compound & symmetry & case & theory & remark & isotropic hyperfine coupling constant of ¹⁷⁷Hf [MHz] & ¹⁷⁷Hf anisotropic hyperfine parameter b (A∥ = a + 2b) [MHz] \\
\hline
HfO2 & Pca21 & N on O's site next to Si on Hf's site, charge 0, spin 1/2, on the O site with 3 Hf at a mean 2.10 Å, about C1 symmetry, nucleus: Hf with 6 O at 2.11 to 2.29 Å and 1 N at 2.29 Å, 2.29 Å from the atom with the most spin & DD-PBE0 on HSE06 geometries & this charge is never the stable one; the electron may be partly the host's own; the isotropic part lacks core polarization & -22.5 & -0.61 \\